Computed values

- gaseous V(OH)3, name: trihydroxovanadium: ωB97M-V//ωB97X-D3(BJ) V 3d contribution to the orbital occupied by the extra electron at the optimized anion geometry 68 %, V 4s contribution to the orbital occupied by the extra electron at the optimized anion geometry 28 %, RMS orbital radius of the additional electron in the relaxed negative ion 1.6 angstrom